DFT results

Q: What does DFT-PBEsol give for the band of the rock of NH2 bonded to Si (2 modes per cell) at the reacting site before the step N-H* + SiMe3Cl → N-SiMe2Cl* + CH4 on β-Si<sub>3</sub>N<sub>4</sub>(0001) surface terminated with 6.0 NH<sub>2</sub> and 6.0 NH per nm² (A<sub>cell</sub> = 1.5 nm²) (remark: not checked against measurements; less sure, as it couples to atoms that were held; rough, from few k-points)?
A: The in-plane IR intensity per cell (x + y) is 290 km/mol.

Task: estimate the DFT-PBEsol result for the band of the O-H stretch of hydrogen-bonded OH bonded to Hf and Si (one mode per cell) at the reacting site before the step O-HfCl3* + H2O2 → O-HfCl2(OOH)* + HCl (earlier: HfCl4 binds at O-H and loses Cl as HCl) on SiO<sub>2</sub>(101) (α-cristobalite, 4.9 single silanols/nm²) (A<sub>cell</sub> = 1.6 nm²) (remark: not checked against measurements; rough, from few k-points).
Answer: in-plane IR intensity per cell (x + y) 840 km/mol

Q: What does DFT-PBEsol give for the band of the bend of GeH bonded to three Si (2 modes per cell) at the reacting site before the step Br* + H* → HBr(g) (at neighbouring atoms of two dimers in one row (Ge-Br and Ge-H)) on otherwise H-terminated Si(001)-2×1 (A<sub>cell</sub> = 2.4 nm²) (remark: not checked against measurements)?
A: The IR intensity per cell with the field normal to the surface is 0.1 km/mol.

Task: estimate the rev-vdW-DF2 result for the band of the antisymmetric N-C stretch of CH2 bonded to C and N (mixed with the rock of CH3 bonded to C; one mode per cell) at the reacting site before the step O-H* + O-SiH2(NEt2)* → (O)2SiH2* + HNEt2 (earlier: SiH2(NEt2)2 binds at O-H and loses NEt2 as HNEt2) on InGaZnO<sub>4</sub> (amorphous, surface OH: 6.9 nm⁻²) (A<sub>cell</sub> = 1.2 nm²) (remark: not checked against measurements; one small patch, and a learned potential made the glass).
Answer: IR intensity per cell with the field normal to the surface 5.9 km/mol

Q: What does rev-vdW-DF2 give for the band of the Hf-O stretch of O bonded to Hf and Mo (the lower in wavenumber of 2 such; one mode per cell) at the reacting site after the step O-H* + MoO2Cl2 → O-MoO2Cl* + HCl on amorphous HfO2 with 6.7 OH per nm² (1.2 nm² cell) (remark: not checked against measurements; one small patch, and a learned potential made the glass; the product may have lower forms)?
A: The IR intensity per cell with the field normal to the surface is 42 km/mol.

Q: What does DFT-PBEsol give for the band of the umbrella of CH3 bonded to N (2 modes per cell) at the reacting site before the step NMe2* + H* → HNMe2 (earlier: HNMe2 dissociates at a bond to H) on pristine Rh(111) (A<sub>cell</sub> = 1.0 nm²) (remark: not checked against measurements)?
A: The IR intensity per cell with the field normal to the surface is 4.4 km/mol.

Q: What does rev-vdW-DF2 give for the band of the bend of SiH bonded to three Ru (mixed with the antisymmetric stretch of H bonded to Ru and Si; the lower in wavenumber of 2 such; 2 modes per cell) at the reacting site before the step SiH3* → SiH2* + H* (earlier: SiH4 dissociates at its bond to H) on pristine Ru(0001) (A<sub>cell</sub> = 1.0 nm²) (remark: not checked against measurements; other bonds also changed, which the equation doesn't show)?
A: The IR intensity per cell with the field normal to the surface is 0.0 km/mol.

Q: What does DFT-PBEsol give for the band of the skeletal bend at N bonded to two C and two Ir (mixed with the skeletal bend at Ir bonded to 9 Ir and N; the 3rd highest in wavenumber of 3 such; one mode per cell) at the reacting site after the step Ti(NMe2)4 → Ti(NMe2)3* + NMe2* on pristine Ir(111) (A<sub>cell</sub> = 1.0 nm²) (remark: not checked against measurements; the product may have lower forms)?
A: The IR intensity per cell with the field normal to the surface is 0.0 km/mol.

Task: estimate the r2SCAN+rVV10 result for the band of the symmetric Si-O stretch of O bonded to C and Si (the lower in wavenumber of 2 such; one mode per cell) at the reacting site after the step O-H* + SiPh(OMe)3 → O-SiPh(OMe)2* + MeOH on hydroxylated α-Al2O3(0001), with 15.3 bridging OH per nm² (1.4 nm² cell) (remark: not checked against measurements; the product may have lower forms).
Answer: IR intensity per cell with the field normal to the surface 0.1 km/mol

Q: What does rev-vdW-DF2 give for the band of the rock of CH3 bonded to C (mixed with the C-C stretch of CH3 bonded to C; the 3rd highest in wavenumber of 8 such; 2 modes per cell) at the reacting site after the step SiH3(NiPr2) → SiH3* + NiPr2* on bare Mo(110) (1.1 nm² cell) (remark: not checked against measurements; the product may have lower forms)?
A: The IR intensity per cell with the field normal to the surface is 0.1 km/mol.